Simulation summary

m-zirconium(IV) oxide, C_O defect, charge +3, spin 1/2, on the O site with 3 Zr at a mean 2.09 Å, about C1 symmetry, nucleus: Zr with 7 O at 2.09 to 2.23 Å, 2.92 Å from the atom with the most spin / PBEsol on HSE06 geometries / quadrupole coupling eQVzz/h of ⁹¹Zr 26.5 MHz / net spin on the atom (in its Voronoi cell) 0.012 electrons